According to rev-vdW-DF2, WCrO6 (Amm2) has an orientationally averaged effective hole mass (harmonic average) of 1.554 m_0. According to PBE, an isolated sheet of MoS₂ (molybdenum disulphide) (remark: doubtful) has an orientationally averaged effective hole mass (harmonic average) of 3.111 m_0. At the PBEsol level, monoclinic MgZn₂O₃ (Cm) shows an orientationally averaged effective hole mass (harmonic average) of 0.707 m_0. According to PBEsol+D3(BJ), cubic perovskite LAO (+0.8% biaxial strain in the (001) plane) (remark: doubtful) has an orientationally averaged effective hole mass (harmonic average) of 0.879 m_0. According to AM05, tetragonal ScInN₂ (P4/nmm) (remark: doubtful) has an orientationally averaged effective hole mass (harmonic average) of 0.497 m_0. According to PBE, monoclinic LaAlTa₂O₈ (C2) (+2% biaxial strain in the (100) plane, other dimensions held) (remark: doubtful) has an orientationally averaged effective hole mass (harmonic average) of 3.000 m_0. According to SCAN, La2ScAlO6 (R-3) (remark: doubtful) has an orientationally averaged effective hole mass (harmonic average) of 1.064 m_0. According to MS2, tetragonal ScAlO₃ (scandium aluminate) (I4/mcm) (remark: doubtful) has an orientationally averaged effective hole mass (harmonic average) of 1.072 m_0. According to PBEsol, ilmenite zinc metastannate (+3% biaxial strain in the (0001) plane, other dimensions held) (remark: doubtful) has an orientationally averaged effective hole mass (harmonic average) of 2.649 m_0. According to vdW-DF2, cubic CsTlF₃ (Fm-3m) has an orientationally averaged effective hole mass (harmonic average) of 1.123 m_0. According to r2SCAN, tetragonal YPaO₄ (I4₁/amd) (+1.5% biaxial strain in the (001) plane) has an orientationally averaged effective hole mass (harmonic average) of 1.113 m_0, a strain energy of 7.941 meV/atom and a mean in-plane normal stress in the tension-positive convention of 6.456 GPa. According to PBEsol+D3, orthorhombic Si₂GeO₆ (C222) (+2% uniaxial strain along [100]) (remark: doubtful) has an orientationally averaged effective hole mass (harmonic average) of 2.671 m_0. At the GLLB-SC level, hexagonal ScPbPCl₂ (P-6m2) shows an orientationally averaged effective hole mass (harmonic average) of 1.312 m_0. At the r2SCAN level, monoclinic NaLi₃H₈N₄ (C2) shows an orientationally averaged effective hole mass (harmonic average) of 2.884 m_0. At the PW91 level, B1 lead(II) selenide (+1.6% biaxial strain in the (001) plane, other dimensions held) shows an orientationally averaged effective hole mass (harmonic average) of 0.141 m_0, a strain energy of 5.902 meV/atom and a mean in-plane normal stress in the tension-positive convention of 1.918 GPa. When unstrained PbSe (Fm-3m) is measured, the hole mass is 0.34 m_e (300 K). At the PBE level, InAlO3 (R32) (on the lattice of InGaO3) (remark: doubtful) shows an orientationally averaged effective hole mass (harmonic average) of 1.918 m_0. According to optB88-vdW, AlB2N3 (Cmc21) (at 12 GPa) has an orientationally averaged effective hole mass (harmonic average) of 1.248 m_0. At the LDA level, orthorhombic BaSrZr₂O₆ (Amm2) (-2.4% uniaxial strain along [001]) shows an orientationally averaged effective hole mass (harmonic average) of 1.191 m_0. According to PBEsol, orthorhombic HfZr₃O₈ (Immm) has an orientationally averaged effective hole mass (harmonic average) of 1.918 m_0. At the PBEsol level, Rb4TiPtBr12 (P-3m1) (remark: doubtful) shows an orientationally averaged effective hole mass (harmonic average) of 1.251 m_0. At the PBE level, tetragonal ZrTiO₄ (zirconium titanate) (P-4m2) (at 6 GPa) (remark: doubtful) shows an orientationally averaged effective hole mass (harmonic average) of 1.137 m_0. According to PBEsol, rock-salt RbI (Fm-3m) has an orientationally averaged effective hole mass (harmonic average) of 0.975 m_0. According to WC, an isolated sheet of HfO₂ (hafnia) has an orientationally averaged effective hole mass (harmonic average) of 1.637 m_0. According to PBE, orthorhombic TiWO₅ (Pmn2₁) has an orientationally averaged effective hole mass (harmonic average) of 2.349 m_0. At the PBEsol level, monoclinic Cd₃Zn₃S₅Se (Cm) shows an orientationally averaged effective hole mass (harmonic average) of 0.325 m_0. At the GLLB-SC level, elpasolite cesium lithium yttrium chloride (+2% uniaxial strain along [110]) (remark: doubtful) shows an orientationally averaged effective hole mass (harmonic average) of 1.897 m_0. According to PBEsol, an isolated sheet of Sc₂SeTe₂ (+1.2% uniaxial strain in its plane, at right angles to a shortest lattice vector) has an orientationally averaged effective hole mass (harmonic average) of 0.171 m_0, a strain energy of 0.817 meV/atom and a 2D uniaxial stress σ (positive in tension) of 0.838 N/m. At the PBE level, tetragonal Li₂CdSiTe₄ (I-4) shows an orientationally averaged effective hole mass (harmonic average) of 0.435 m_0, a Hill-averaged shear modulus GH of 10.95 GPa, an aggregate Young's modulus Y (VRH) of 28.73 GPa, a C11 of 35.43 GPa and a C12 of 17.73 GPa. According to LDA, rhombohedral Pb₂ZrHfO₆ (R3m) (+1.6% uniaxial strain along [0001], other dimensions held) has an orientationally averaged effective hole mass (harmonic average) of 0.792 m_0, a strain energy of 2.353 meV/atom and a uniaxial normal stress (compression negative) of 3.292 GPa. According to r²SCAN+rVV10, Ga8TeSe7 (P3m1) (-2.4% biaxial strain in the (0001) plane) has an orientationally averaged effective hole mass (harmonic average) of 0.271 m_0. At the GLLB-SC level, rhombohedral CdZnTe₂ (R3m) (+1% uniaxial strain along [11-20]) shows an orientationally averaged effective hole mass (harmonic average) of 0.193 m_0. At the PBE level, tetragonal La₂ScGaO₆ (P4/mmm) shows an orientationally averaged effective hole mass (harmonic average) of 0.794 m_0.